We ran PBE0-D3(BJ)//ωB97X-D3(BJ) on dissociative electron attachment to gas-phase SnCl(NH2)2 yielding Cl⁻ and Sn(NH2)2 (remark: not checked against measurements) and found that its thermochemical threshold energy at 0 K is -1.34 eV.
When the polar dissociation of an isolated WHCl3 molecule to WHCl2⁺ and Cl⁻ by electron impact is calculated with CCSD(T)//ωB97X-D3(BJ) (remark: not checked against measurements), the thermochemical threshold energy at 0 K is 8.81 eV.